DFT results

HSE06+D3 run on potassium gold sulfide KAuS (#63) finished: ΔE_f = -0.81 eV atom⁻¹